crystal & space group & method & result & measured \\
\hline
NaZnP & P4/nmm & MACE-MPA-0 (machine-learned potential) & C44 22.49 GPa; VRH Poisson's ratio 0.282; longitudinal sound speed in the polycrystalline material 4.744 km/s; aggregate shear-wave velocity V_S 2.615 km/s; elastic-constant Debye temperature T_D 323.7 K & - \\
Ta₂Nb₃N₅ & R3̄m & PET-OMat-S (machine-learned potential) & C44 148.6 GPa; VRH Poisson's ratio 0.388; longitudinal sound speed in the polycrystalline material 5.865 km/s; aggregate shear-wave velocity V_S 2.508 km/s; elastic-constant Debye temperature T_D 379.5 K & - \\
La₃CoAl₂O₉ & P4/mmm & MACE-MPA-0 (machine-learned potential) & C44 111.5 GPa; VRH Poisson's ratio 0.259; longitudinal sound speed in the polycrystalline material 6.798 km/s; aggregate shear-wave velocity V_S 3.879 km/s; elastic-constant Debye temperature T_D 572.6 K & - \\
Zn₃S₂Te & P3m1 & Stillinger-Weber (force field) & C44 27.14 GPa; VRH Poisson's ratio 0.344; longitudinal sound speed in the polycrystalline material 5.743 km/s; aggregate shear-wave velocity V_S 2.804 km/s; elastic-constant Debye temperature T_D 330.3 K & - \\
rock-salt tantalum carbide & - & DFT (LDA) & C44 188.4 GPa; VRH Poisson's ratio 0.228; longitudinal sound speed in the polycrystalline material 6.752 km/s; aggregate shear-wave velocity V_S 4.007 km/s; elastic-constant Debye temperature T_D 598.4 K & C44 153 GPa (B1, single crystal, ultrasonics), Poisson's ratio 0.24 (face centered cubic), Debye temperature 573 K (from elastic constants, per gram-atom of alloy) \\
KBiF₄ & R3̄m & SevenNet-l3i5 (machine-learned potential) & C44 19.74 GPa; VRH Poisson's ratio 0.288; longitudinal sound speed in the polycrystalline material 3.700 km/s; aggregate shear-wave velocity V_S 2.019 km/s; elastic-constant Debye temperature T_D 257.2 K & - \\
LiGaC & P63/mmc & MACE-MPA-0 (machine-learned potential) & C44 11.72 GPa; VRH Poisson's ratio 0.372; longitudinal sound speed in the polycrystalline material 5.243 km/s; aggregate shear-wave velocity V_S 2.370 km/s; elastic-constant Debye temperature T_D 339.4 K & - \\
LaMg₃Si₂ & P6/mmm & PET-OMAD-S (machine-learned potential) & C44 34.89 GPa & - \\